First-principles data

Al1 Cu2 Ni1 (110) surface (space group F$\bar{4}$3m), 6.0 Å thick layer by r2SCAN => surface energy 1.8 J/m²
In1 N1 (110) surface (space group F$\bar{4}$3m), 10.7 Å thick layer by PBE => surface energy 1.3 J/m²
alpha-ZrSi (010) surface, 7.6 Å thick layer by r2SCAN (remark: doubtful: it includes the strain energy of another functional's geometry) => surface energy 1.9 J/m²
ordered In$_{0.5}$Al$_{0.5}$N (11$\bar{2}$0) surface (space group P3m1), 5.0 Å thick layer by PBEsol => surface energy 1.7 J/m²
O4 Ti1 V1 (100) surface (space group P$\bar{4}$2$_{1}$m), 6.9 Å thick layer by PBE+U (remark: doubtful: it includes the strain energy of another functional's geometry) => surface energy 0.9 J/m²
hcp Cu (11$\bar{2}$0) surface (space group P6$_{3}$/mmc), 7.7 Å thick layer by EAM (force field) => surface energy 2.1 J/m² [lab value: Cu (Fm-3m): mean surface energy = 1.65 J/m² (solid-vapor)]
monoclinic TiO (100) surface, 7.9 Å thick layer by SevenNet-0 (machine-learned potential) => surface energy 1.2 J/m²
Mg1 O6 Ta2 (001) surface (space group P4$_{2}$/mnm), 4.6 Å thick layer by PBEsol => surface energy 2.8 J/m²
Hg3 S2 Se1 (010) surface (space group Cm), 6.3 Å thick layer by PBEsol => surface energy 0.2 J/m²
Cu1 Pd3 Sn4 (10$\bar{1}$0) surface (space group P$\bar{3}$m1), 7.1 Å thick layer by optB88-vdW (remark: doubtful: it includes the strain energy of another functional's geometry) => surface energy 1.1 J/m²
N6 Ti5 Zr1 (100) surface (space group C2/m), 6.4 Å thick layer by PET-MAD-S 1.6 (machine-learned potential) => surface energy 1.6 J/m²
Ag1 Cu1 Sn1 (001) surface (space group I4/mmm), 6.3 Å thick layer by LDA (remark: doubtful: it includes the strain energy of another functional's geometry) => surface energy 0.6 J/m²